Calculated properties

Formula	Symmetry	Theory	Lattice constant a [Å]	Lattice constant c [Å]	Density [g/cm³]	Mean distance to the nearest neighbour [Å]
Zn₂SSe	P3m1	r²SCAN	3.905	25.58	4.753	2.367